Computed values

formula & space group & case & theory & remark & result \\
\hline
monoclinic Pb2Sn2Se2STe & Cm & +3% (001) biaxial strain & r²SCAN & - & strain-induced change in total energy 7.211 meV/atom; average in-plane stress (σxx + σyy)/2 (tensile > 0) 1.321 GPa \\
rhombohedral In2Te & R-3m & under 8 GPa & r²SCAN & - & calculated bandgap 0.00 eV \\
cubic Pt3Al & - & - & PET-OMAD-S (machine-learned potential) & without LO-TO splitting & highest Γ-point phonon frequency 214 cm^-1 \\
trigonal Hf3S3Se2Te & P3m1 & - & rVV10 & - & K0 36 GPa \\
trigonal Mg2NiO3 & P-3m1 & - & r2SCAN+rVV10 & - & magnetic moment per atom 0.33 μB per atom \\
monoclinic In2BiSbSe4 & P2/m & - & PET-OMAD-S (machine-learned potential) & without LO-TO splitting & highest Γ-point phonon frequency 149 cm^-1 \\
orthorhombic InGa3PAs3 & Amm2 & - & LDA & doubtful: it includes the strain energy of another functional's geometry & ΔEf -0.27 eV atom⁻¹ \\
Cu2Ge4Sb5As & Cm & - & optB88-vdW & doubtful: it includes the strain energy of another functional's geometry & ΔEf 0.09 eV atom⁻¹ \\
orthorhombic CSe2 & Cmce & under 4.5 GPa & rVV10 & - & wavenumber of the lowest-lying optical phonon at the Brillouin zone centre (negative if imaginary) 56.36 cm^-1 \\
rhombohedral ordered SnS0.25Te0.75 & R-3m & constrained to the Pb4STe3 lattice & HISS+SOC & - & calculated bandgap 0.24 eV \\
monoclinic ordered Sr0.75Ca1.25As & C2 & +3.38% shear deformation between [010] and [001] & PBEsol & without LO-TO splitting & highest Γ-point phonon frequency 218 cm^-1 \\
monoclinic Zn6TeS4Se & Cm & - & HSE06 & - & calculated bandgap 2.87 eV \\